Calculated properties

transition-state theory on optB88-vdW//r²SCAN+rVV10 gives the reaction RuCp2 → C10H9Ru* + H* (by C-H scission, and then H2O leaves to the gas, taking the surface's OH with it; RuCp2 = bis(cyclopentadienyl)ruthenium) on a-MoO3 with 4.1 OH/nm² (Mo native oxide model) (10 Pa gas pressure, 1.46 nm² cell) (remark: r2SCAN+rVV10 missed its lab check on sticking probabilities; a lower path may exist; a spin crossing wasn't calculated; a structure isn't fully relaxed; an electron probably moves on adsorption; an upper limit; from a constrained structure, not a true saddle; its electronic state is in doubt; one patch of a glass that a learned potential made; the adsorbed molecule is an ion; the path was followed in a higher electronic state; with estimated vibrations) a log₁₀ of the net reaction rate per surface site (s⁻¹) at 150 °C, side reactions ignored of -5.6, a log₁₀ of the net reaction rate per surface site (s⁻¹) at 250 °C, side reactions ignored of -3.6, a log₁₀ of the net reaction rate per surface site (s⁻¹) at 350 °C, side reactions ignored of -2.9 and a log₁₀ of the net reaction rate per surface site (s⁻¹) at 450 °C, side reactions ignored of -2.5.
transition-state theory on rev-vdW-DF2//r²SCAN+rVV10 gives the reaction HfCp2Me2 → HfC6H8* + C5H5* + CH3* (in which further bonds part too; HfCp2Me2 = bis(cyclopentadienyl)dimethylhafnium) on bare Mo(110) (1.12 nm² cell, gas at 10 Pa) (remark: this method missed its lab check on sticking probabilities; a higher saddle may lie on the way; other bonds change too; the adsorbed molecule has a nearly broken bond; the saddle covers only part of the step; with estimated vibrations) a log₁₀ of the net reaction rate per surface site (s⁻¹) at 150 °C, side reactions ignored of 4.1, a log₁₀ of the net reaction rate per surface site (s⁻¹) at 250 °C, side reactions ignored of 4.1, a log₁₀ of the net reaction rate per surface site (s⁻¹) at 350 °C, side reactions ignored of 4.1 and a log₁₀ of the net reaction rate per surface site (s⁻¹) at 450 °C, side reactions ignored of 4.0.
transition-state theory on rev-vdW-DF2//r²SCAN+rVV10 predicts that the reaction [C4H9S]* + AlMe2(OiPr) → Me* + [C4H9S]AlMe(OiPr) (AlMe2(OiPr) = isopropoxodimethylaluminium) at a full inhibitor layer of butanethiol (bound by BuSH → C4H9S* + ½ H2; 6.1 per nm²), less one molecule per cell, on clean W(110) (10 Pa gas pressure, 1.48 nm² cell) (remark: not checked against measurements; from a constrained structure, not a true saddle; the reference layer relaxed to a lower form; with estimated vibrations) has a log₁₀ of the net reaction rate per surface site (s⁻¹) at 150 °C, side reactions ignored of -14.4, a log₁₀ of the net reaction rate per surface site (s⁻¹) at 250 °C, side reactions ignored of -10.7 and a log₁₀ of the net reaction rate per surface site (s⁻¹) at 350 °C, side reactions ignored of -8.3.
transition-state theory on optB88-vdW//r²SCAN+rVV10 predicts that the reaction SiH3(NSi2H6) → SiH3* + NSi2H6* at a full inhibitor layer of aniline (bound by aniline → C6H6N* + ½ H2; 4.5 per nm²), less one molecule per cell, on clean TiN (100) facet (10 Pa gas pressure, 1.78 nm² cell) (remark: not checked against measurements; from a constrained structure, not a true saddle; the product can fall back, so it assumes a further step that takes 1 s; the top may be a constrained point on the way into the layer; with estimated vibrations) has a log₁₀ of the net reaction rate per surface site (s⁻¹) at 150 °C, side reactions ignored of -7.0, a log₁₀ of the net reaction rate per surface site (s⁻¹) at 250 °C, side reactions ignored of -8.7 and a log₁₀ of the net reaction rate per surface site (s⁻¹) at 350 °C, side reactions ignored of -9.9.
transition-state theory on r²SCAN+rVV10 predicts that the reaction Hf(NMe2)4 → Hf(NMe2)3* + NMe2* (Hf(NMe2)4 = tetrakis(dimethylamido)hafnium) on clean RuO2 (110) facet (10 Pa gas pressure, 1.18 nm² cell) (remark: this method missed its lab check on sticking probabilities; an upper limit; no saddle was found; r2SCAN+rVV10's magnetism here may be an artefact) has a log₁₀ of the net reaction rate per surface site (s⁻¹) at 150 °C, side reactions ignored of 4.1, a log₁₀ of the net reaction rate per surface site (s⁻¹) at 250 °C, side reactions ignored of 4.1, a log₁₀ of the net reaction rate per surface site (s⁻¹) at 350 °C, side reactions ignored of 4.0 and a log₁₀ of the net reaction rate per surface site (s⁻¹) at 450 °C, side reactions ignored of 4.0.
transition-state theory on optB88-vdW//r²SCAN+rVV10 gives the reaction O-H* + Ru(EtCp)(NC4H4) → O-Ru(NC4H4)* + EtCpH (Ru(EtCp)(NC4H4) = (ethylcyclopentadienyl)(pyrrolyl)ruthenium) on methylated amorphous SiO2 (a model of SiOCH), with 2.8 Si-CH3 and 1.4 OH per nm² (1.45 nm² cell, gas at 10 Pa) (remark: r2SCAN+rVV10 missed its lab check on sticking probabilities; a lower path may exist; one patch of a glass that a learned potential made; the product can fall back, so it assumes a further step that takes 1 s; the slab may have a lower form) a log₁₀ of the net reaction rate per surface site (s⁻¹) at 150 °C, side reactions ignored of -17.4, a log₁₀ of the net reaction rate per surface site (s⁻¹) at 250 °C, side reactions ignored of -14.4, a log₁₀ of the net reaction rate per surface site (s⁻¹) at 350 °C, side reactions ignored of -11.4 and a log₁₀ of the net reaction rate per surface site (s⁻¹) at 450 °C, side reactions ignored of -9.5.
transition-state theory on r²SCAN+rVV10 predicts that the reaction O-[C6H12BO2]* + HfCl4 → O-HfCl3* + [C6H12BO2]Cl at a full inhibitor layer of pinacolborane (bound by HBpin + H* → BC6H12O2* + H2; 3.3 per nm²), less one molecule per cell, on amorphous HfO2 with 6.7 OH per nm² (1.19 nm² cell, gas at 10 Pa) (remark: not checked against measurements; one patch of a glass that a learned potential made; with estimated vibrations) has a log₁₀ of the net reaction rate per surface site (s⁻¹) at 150 °C, side reactions ignored of -6.0, a log₁₀ of the net reaction rate per surface site (s⁻¹) at 250 °C, side reactions ignored of -4.9 and a log₁₀ of the net reaction rate per surface site (s⁻¹) at 350 °C, side reactions ignored of -4.2.
transition-state theory on r²SCAN+rVV10 gives the reaction Ru(EtCp)2 → C14H17Ru* + H* (by C-H scission; Ru(EtCp)2 = bis(ethylcyclopentadienyl)ruthenium) at a full inhibitor layer of (tert-butyl)(dimethylamino)dimethylsilane (bound by SiMe2(tBu)(NMe2) → SiC8H20N* + ½ H2; 1.9 per nm²) on clean Ru(0001) (10 Pa gas pressure, 1.57 nm² cell) (remark: not checked against measurements; an unconfirmed saddle; assumes that the H is carried off; the inhibitors move aside, over an unknown barrier; with estimated vibrations) a log₁₀ of the net reaction rate per surface site (s⁻¹) at 150 °C, side reactions ignored of -11.2, a log₁₀ of the net reaction rate per surface site (s⁻¹) at 250 °C, side reactions ignored of -9.3 and a log₁₀ of the net reaction rate per surface site (s⁻¹) at 350 °C, side reactions ignored of -8.1.
transition-state theory on rev-vdW-DF2//r²SCAN+rVV10 gives the reaction HfCl4 → HfCl3* + Cl* at a full inhibitor layer of isopropanol (bound by iPrOH → C3H7O* + ½ H2; 3.4 per nm²), less one molecule per cell, on clean Cu(111) (10 Pa gas pressure, 1.48 nm² cell) (remark: not checked against measurements; a lower path may exist; the product can fall back, so it assumes a further step that takes 1 s; with estimated vibrations) a log₁₀ of the net reaction rate per surface site (s⁻¹) at 150 °C, side reactions ignored of -6.9, a log₁₀ of the net reaction rate per surface site (s⁻¹) at 250 °C, side reactions ignored of -7.9 and a log₁₀ of the net reaction rate per surface site (s⁻¹) at 350 °C, side reactions ignored of -8.6.
transition-state theory on optB88-vdW//r²SCAN+rVV10 gives the reaction Mo(NtBu)2(NMe2)* + H2 → MoH(NtBu)(NHtBu)(NMe2)* on O-bound bis(tert-butylimido)(dimethylamido)molybdenum fragment from the reaction of Mo(NtBu)2(NMe2)2 with surface O-H (byproduct HNMe2) on amorphous Ta2O5 having 4.7 OH per nm² (10 Pa gas pressure, 1.27 nm² cell) (remark: not checked against measurements; one patch of a glass that a learned potential made; the product can fall back, so it assumes a further step that takes 1 s; the reference surface relaxed to a lower form; the slab has a lower form; with estimated vibrations) a log₁₀ of the net reaction rate per surface site (s⁻¹) at 150 °C, side reactions ignored of -15.2, a log₁₀ of the net reaction rate per surface site (s⁻¹) at 250 °C, side reactions ignored of -12.2, a log₁₀ of the net reaction rate per surface site (s⁻¹) at 350 °C, side reactions ignored of -11.9 and a log₁₀ of the net reaction rate per surface site (s⁻¹) at 450 °C, side reactions ignored of -11.9.
transition-state theory on optB88-vdW//r²SCAN+rVV10 predicts that the reaction Mo(C6H6)(C6H6·H)* + H2 → Mo(C6H6·H)(H2)* + C6H6 (with the co-reactant's H-H bond parted) on β-Si3N4(0001) with 6.0 OH and 6.0 NH per nm², carrying the product of O-H* + Mo(C6H6)2 → O-Mo(C6H6)(C6H6·H)* (10 Pa gas pressure, 1.50 nm² cell) (remark: not checked against measurements; a lower path may exist; a structure isn't fully relaxed; its electronic state is in doubt; the saddle may be that of another motion; the slab has a lower form) has a log₁₀ of the net reaction rate per surface site (s⁻¹) at 150 °C, side reactions ignored of -5.6, a log₁₀ of the net reaction rate per surface site (s⁻¹) at 250 °C, side reactions ignored of -3.7, a log₁₀ of the net reaction rate per surface site (s⁻¹) at 350 °C, side reactions ignored of -2.4 and a log₁₀ of the net reaction rate per surface site (s⁻¹) at 450 °C, side reactions ignored of -1.5.
transition-state theory on rev-vdW-DF2//r²SCAN+rVV10 gives the reaction C3H9OSi* + H* → C3H10OSi at a full inhibitor layer of (dimethylamino)trimethylsilane (bound by SiMe3(NMe2) + H* → SiC3H9* + C2H7N; 2.8 per nm²) on wurtzite CoO(0001) with 5.7 bridging OH per nm² (a model of native cobalt oxide) (supercell area of 1.40 nm²) (remark: r2SCAN+rVV10 missed its lab check on layers' densities and losses; the saddle may be that of another motion; this method nearly closes the oxide's gap) a log₁₀ of the net reaction rate per surface site (s⁻¹) at 150 °C, side reactions ignored of -0.5, a log₁₀ of the net reaction rate per surface site (s⁻¹) at 250 °C, side reactions ignored of 3.1, a log₁₀ of the net reaction rate per surface site (s⁻¹) at 350 °C, side reactions ignored of 5.5 and a log₁₀ of the net reaction rate per surface site (s⁻¹) at 450 °C, side reactions ignored of 7.1.
transition-state theory on rev-vdW-DF2//r²SCAN+rVV10 gives the reaction N-H* + HfCp(NMe2)3 → N-Hf(NMe2)3* + CpH (HfCp(NMe2)3 = (cyclopentadienyl)tris(dimethylamido)hafnium) on Si(100)-(2×1), with one NH2 and one H on each dimer, and every NH2 on the same side of the row (1.18 nm² cell, gas at 10 Pa) (remark: this method missed its lab check on sticking probabilities; a higher saddle may lie on the way; crowded by its periodic images; with estimated vibrations) a log₁₀ of the net reaction rate per surface site (s⁻¹) at 150 °C, side reactions ignored of -14.8, a log₁₀ of the net reaction rate per surface site (s⁻¹) at 250 °C, side reactions ignored of -13.0, a log₁₀ of the net reaction rate per surface site (s⁻¹) at 350 °C, side reactions ignored of -11.7 and a log₁₀ of the net reaction rate per surface site (s⁻¹) at 450 °C, side reactions ignored of -10.8.
transition-state theory on HSE06-D3(BJ)//r²SCAN+rVV10 gives the reaction O-[C3H9Si]* + Hf(NMe2)4 → O-Hf(NMe2)3* + [C3H9Si]NMe2 (Hf(NMe2)4 = tetrakis(dimethylamido)hafnium) at a full inhibitor layer of (dimethylamino)trimethylsilane (bound by SiMe3(NMe2) + H* → SiC3H9* + C2H7N; 2.3 per nm²) on hydroxylated rutile SnO2(110), with 4.7 terminal OH and 4.7 bridging OH per nm² (1.29 nm² cell, gas at 10 Pa) (remark: not checked against measurements; a higher saddle may lie on the way; an electron may have moved between the precursor and the surface; an unconfirmed saddle; its electronic state is in doubt; may be too low, as electrons probably enter the slab's coarsely sampled conduction band; other bonds change too; sensitive to the slab's thickness; the true top may be higher; with estimated vibrations) a log₁₀ of the net reaction rate per surface site (s⁻¹) at 150 °C, side reactions ignored of -22.4, a log₁₀ of the net reaction rate per surface site (s⁻¹) at 250 °C, side reactions ignored of -19.2 and a log₁₀ of the net reaction rate per surface site (s⁻¹) at 350 °C, side reactions ignored of -16.9.
transition-state theory on ωB97M-V//r²SCAN+rVV10 predicts that the reaction O-[C5H13O2Si]* + HfCl4 → O-HfCl3* + [C5H13O2Si]Cl* at a full inhibitor layer of trimethoxy(propyl)silane (bound by Si(nPr)(OMe)3 + H* → SiC5H13O2* + CH4O; 2.0 per nm²) on a-TiO2 with a surface OH coverage of 4.1 per nm² (10 Pa gas pressure, 1.46 nm² cell) (remark: not checked against measurements; from a constrained structure, not a true saddle; one patch of a glass that a learned potential made; the product can fall back, so it assumes a further step that takes 1 s; the top may be a constrained point on the way into the layer; with estimated vibrations) has a log₁₀ of the net reaction rate per surface site (s⁻¹) at 350 °C, side reactions ignored of -8.5.
transition-state theory on optB88-vdW//r²SCAN+rVV10 gives the reaction Ru(EtCp)(dmpd) → C14H19Ru* + H* (by C-H scission; Ru(EtCp)(dmpd) = (2,4-dimethylpentadienyl)(ethylcyclopentadienyl)ruthenium) on bare C54-TiSi2(001) (1.57 nm² cell, gas at 10 Pa) (remark: r2SCAN+rVV10 missed its lab check on sticking probabilities; a higher saddle may lie on the way; its electronic state is in doubt; other bonds change too; the adsorbed molecule has a nearly broken bond; the slab has a lower form; with estimated vibrations) a log₁₀ of the net reaction rate per surface site (s⁻¹) at 150 °C, side reactions ignored of 4.1, a log₁₀ of the net reaction rate per surface site (s⁻¹) at 250 °C, side reactions ignored of 4.1, a log₁₀ of the net reaction rate per surface site (s⁻¹) at 350 °C, side reactions ignored of 4.1 and a log₁₀ of the net reaction rate per surface site (s⁻¹) at 450 °C, side reactions ignored of 4.1.
transition-state theory on optB88-vdW//r²SCAN+rVV10 predicts that the reaction O-H* + Ru(EtCp)(dmpd) → O-Ru(dmpd)* + EtCpH (Ru(EtCp)(dmpd) = (2,4-dimethylpentadienyl)(ethylcyclopentadienyl)ruthenium) on model native oxide of Cu: Cu2O(100), bridging OH coverage 5.6 per nm² (10 Pa gas pressure, 1.43 nm² cell) (remark: r2SCAN+rVV10 missed its lab check on sticking probabilities; a higher saddle may lie on the way; an upper limit; crowded by its periodic images) has a log₁₀ of the net reaction rate per surface site (s⁻¹) at 150 °C, side reactions ignored of -9.1, a log₁₀ of the net reaction rate per surface site (s⁻¹) at 250 °C, side reactions ignored of -7.6, a log₁₀ of the net reaction rate per surface site (s⁻¹) at 350 °C, side reactions ignored of -6.7 and a log₁₀ of the net reaction rate per surface site (s⁻¹) at 450 °C, side reactions ignored of -6.0.